| crystal | space group | method | energy gap E_g from the HSE06 hybrid functional with spin–orbit interaction [eV] | spin splitting at the top of the valence band with the HSE06 hybrid functional [meV] | VBM Rashba splitting coefficient calculated with HSE06 [eV Å] | HSE06 spin-splitting energy ΔE at the CBM [meV] | HSE06 Rashba coefficient α_R at the CBM [eV Å] | single-axis share of the spin texture at the conduction band minimum in HSE06 [%] |
|---|---|---|---|---|---|---|---|---|
| Ba₂Mg₄Bi₃Sb | #156 | HSE06 with spin-orbit coupling | 0.62 | 0.000 | 0.00 | 2 | 0.22 | 100 |